DFT results

## KLaTi2O6 (space group I-42m)
MACE-MPA-0 (machine-learned potential) results
volume per atom: 12.1 A^3/atom

## Hf2ZrTiO8 (space group C222), under biaxial strain of +2.4% in the (001) plane
DFT (PBE) results
E(ε) − E(0): 8.582 meV atom⁻¹
average in-plane stress (tensile positive): 4.209 GPa

## Al3N2P (space group P3m1)
DFT (r2SCAN) results
volume per atom: 13.2 A^3/atom

## Cr4GaAlB4 (space group Cmmm)
MACE-MPA-0 (machine-learned potential) results
remark: without LO-TO splitting
maximum zone-center phonon frequency (no LO-TO splitting): 898 1/cm

## Rb2KNi2F7 (space group I4/mmm)
DFT (r2SCAN) results
largest local magnetic moment (spin contribution): 1.730 μ_B

## GeSi4C4Sn (space group Imm2), under biaxial strain of +1% in the (001) plane
GFN1-xTB (tight binding) results
DOS near E_F (about ±0.2 eV): 0.179 states/eV per atom
E(ε) − E(0): 2.101 meV atom⁻¹
average in-plane stress (tensile positive): 2.532 GPa

## La2FeAlO6 (space group P4/mmm), at 4.5 GPa
DFT (PBE) results
volume per atom: 11.0 A^3/atom

## SnSiO4 (space group P2_1)
DFT (PBEsol) results
shortest center-to-vertex distance in the Si coordination polyhedron: 1.623 Å
maximum first-shell Si–neighbour separation r_max: 1.649 Å